Calculated properties

[r2SCAN] Ti-site K in amorphous Ti₃₈B₂₅N₃₇, arithmetic mean over sites (remark: a learned potential made the glass): K Bader charge = 0.69 e, atomic volume of K from Bader analysis = 14.3 Å³, K magmom = 0 μB, NN distance around K = 2.40 Å